Formula & Space group & Case & Theory & Remark & Result \\
\hline
Al3P2As & P3m1 & on the lattice of Ga3P2As & r2SCAN meta-GGA & - & ⟨dNN⟩ 2.376 Å; mean Al-site bond distance (CN = 4) 2.392 Å \\
NaMgVO₄ & Cmcm, No. 63 & +2% uniaxial strain along [001], other dimensions held & DFT (PBEsol) & - & ⟨dNN⟩ 1.833 Å; min. V–1NN distance 1.685 Å; longest V bond length in the first coordination shell 1.751 Å \\
Nb₂WMoSe₈ & Pmm2, No. 25 & -2.25% uniaxial strain along [001], other dimensions held & r2SCAN+D3(BJ) & - & ⟨dNN⟩ 2.534 Å; min. W–1NN distance 2.511 Å; longest W bond length in the first coordination shell 2.550 Å \\
Mn₃Fe₃GaBi & P-6m2, No. 187 & -3% uniaxial strain along [0001], other dimensions held & DFT (PBE) & - & ⟨dNN⟩ 2.506 Å; min. Ga–1NN distance 2.645 Å; longest Ga bond length in the first coordination shell 2.723 Å \\
AuBS₂ & I-42d, No. 122 & on the lattice of AgBS2 & DFT (PBE) & - & ⟨dNN⟩ 2.112 Å; mean Au-site bond distance (CN = 4) 2.543 Å \\
Ni4SiGe3 & Pm & +2% uniaxial strain along [010], other dimensions held & r2SCAN meta-GGA & - & ⟨dNN⟩ 2.319 Å; min. Ge–1NN distance 2.329 Å; longest Ge bond length in the first coordination shell 2.840 Å \\
YAlGa2N4 & R3m & on the lattice of YScGa2N4 & DFT (PBEsol) & - & ⟨dNN⟩ 2.192 Å; mean Al-site bond distance (CN = 6) 2.160 Å \\
SnSi3 & P3m1 & on the lattice of GeSi3 & r2SCAN meta-GGA & - & ⟨dNN⟩ 2.325 Å; mean Sn-site bond distance (CN = 4) 2.451 Å \\
Al₃AsSb₂ & Imm2, No. 44 & -3% biaxial strain in the (001) plane, other dimensions held & DFT (PBE) & - & ⟨dNN⟩ 2.511 Å; min. Sb–1NN distance 2.625 Å; longest Sb bond length in the first coordination shell 2.640 Å \\
PbSi₄C₄Sn & P3m1, No. 156 & on the lattice of GeSi4C4Sn & DFT (PBE) & - & ⟨dNN⟩ 1.945 Å; mean Pb-site bond distance (CN = 4) 2.669 Å \\
CaCd2S3 & Cmmm & on the lattice of SrCd2S3 & DFT (PBEsol) & - & ⟨dNN⟩ 2.639 Å; mean Ca-site bond distance (CN = 8) 3.146 Å \\
Ti3MoN2 & Imm2 & -3% biaxial strain in the (100) plane, other dimensions held & r2SCAN meta-GGA & - & ⟨dNN⟩ 2.012 Å; min. Ti–1NN distance 1.967 Å; longest Ti bond length in the first coordination shell 2.086 Å \\
NbTi₃Si₂Ge₂ & Pmmm, No. 47 & +0.75% shear strain between [001] and [010] & DFT (PBEsol) & - & ⟨dNN⟩ 2.596 Å; min. Ti–1NN distance 2.572 Å; longest Ti bond length in the first coordination shell 2.968 Å \\
Mn₂Pt₃Ni₃ & P4mm, No. 99 & +3% uniaxial strain along [100], other dimensions held & DFT (PBEsol) & - & ⟨dNN⟩ 2.540 Å; min. Mn–1NN distance 2.482 Å; longest Mn bond length in the first coordination shell 2.795 Å \\
WMoO₆ & Imma, No. 74 & +3% biaxial strain in the (001) plane, other dimensions held & r2SCAN meta-GGA & - & ⟨dNN⟩ 1.838 Å; min. W–1NN distance 1.743 Å; longest W bond length in the first coordination shell 1.944 Å \\
LiAuI₄ & P2₁/c, No. 14 & +1.5% biaxial strain in the (001) plane, other dimensions held & PBE+D3(BJ) & - & ⟨dNN⟩ 2.724 Å; min. Au–1NN distance 2.668 Å; longest Au bond length in the first coordination shell 2.693 Å \\
thallium bromide (TlBr) & - & 2D form, +3.2% biaxial strain in its plane & DFT (PBE) & - & ⟨dNN⟩ 3.092 Å; geometric thickness (center to center of the outermost atoms) 3.215 Å; min. Br–1NN distance 3.092 Å; longest Br bond length in the first coordination shell 3.464 Å \\
Zr₄CN₃ & Pmmm, No. 47 & on the lattice of Ti4CN3 & DFT (PBEsol) & - & ⟨dNN⟩ 2.108 Å; mean Zr-site bond distance (CN = 6) 2.113 Å \\
MnCoNi₆ & Pmm2, No. 25 & +2% uniaxial strain along [010], other dimensions held & DFT (PBEsol) & - & ⟨dNN⟩ 2.461 Å; min. Ni–1NN distance 2.452 Å; longest Ni bond length in the first coordination shell 2.582 Å \\
WReS₂Se₂ & Pm, No. 6 & +4.5% biaxial strain in the (001) plane, other dimensions held & PBE+D3(BJ) & - & ⟨dNN⟩ 2.449 Å; min. S–1NN distance 2.371 Å; longest S bond length in the first coordination shell 2.450 Å \\
NbWMoS₆ & Cm, No. 8 & +2% biaxial strain in the (100) plane, other dimensions held & PBE+D3(BJ) & - & ⟨dNN⟩ 2.417 Å; min. W–1NN distance 2.400 Å; longest W bond length in the first coordination shell 2.429 Å \\
Sn₅S₄Te & I4/m, No. 87 & on the lattice of Pb5S4Te & DFT (PBEsol) & - & ⟨dNN⟩ 2.752 Å; mean Sn-site bond distance (CN = 6) 3.012 Å \\
Cs₂CdSe₂O₆ & R-3m, No. 166 & +1.5% biaxial strain in the (10-10) plane, other dimensions held & DFT-LDA & - & ⟨dNN⟩ 2.024 Å; min. Cd–1NN distance 2.306 Å; longest Cd bond length in the first coordination shell 2.328 Å \\
HfSc₂Fe & P4/mmm, No. 123 & on the lattice of HfTi2Fe & DFT-LDA & - & ⟨dNN⟩ 2.614 Å; mean Sc-site bond distance (CN = 13) 2.795 Å \\
Rb₂Pd₃S₄ & Fmmm, No. 69 & on the lattice of Rb2Pt3S4 & DFT (PBEsol) & - & ⟨dNN⟩ 2.592 Å; mean Pd-site bond distance (CN = 4) 2.352 Å \\
lanthanum disilicide (LaSi₂) & P4₁32, No. 213 & on the lattice of SrSi2 & r2SCAN meta-GGA & - & ⟨dNN⟩ 2.682 Å; mean La-site bond distance (CN = 8) 3.288 Å \\
MnCl2 & - & sheet & DFT (PBEsol) & not the ground state & ⟨dNN⟩ 2.515 Å; geometric thickness (center to center of the outermost atoms) 2.769 Å; a-axis lattice constant 3.637 Å; mean Mn-site bond distance (CN = 6) 2.515 Å \\
Sn₇Si₉ & P3m1, No. 156 & on the lattice of Ge7Si9 & r2SCAN meta-GGA & - & ⟨dNN⟩ 2.355 Å; mean Sn-site bond distance (CN = 4) 2.547 Å \\
MgPb₄S₃Se₂ & Cm, No. 8 & +4.5% shear strain between [001] and [010] & r2SCAN meta-GGA & - & ⟨dNN⟩ 2.766 Å; min. S–1NN distance 2.629 Å; longest S bond length in the first coordination shell 3.267 Å \\
TiSeTe & - & 2D form, on the lattice of HfSeTe & DFT (PBE) & - & ⟨dNN⟩ 2.670 Å; geometric thickness (center to center of the outermost atoms) 3.071 Å; mean Ti-site bond distance (CN = 6) 2.716 Å \\
NaHF2 & R-3m & -3.6% uniaxial strain along [0001], other dimensions held & DFT (PBEsol) & - & ⟨dNN⟩ 1.423 Å; min. Na–1NN distance 2.284 Å; longest Na bond length in the first coordination shell 2.284 Å \\
MnFeNi₆ & P4/mmm, No. 123 & -3% biaxial strain in the (001) plane, other dimensions held & DFT (PBEsol) & - & ⟨dNN⟩ 2.400 Å; min. Ni–1NN distance 2.400 Å; longest Ni bond length in the first coordination shell 2.454 Å \\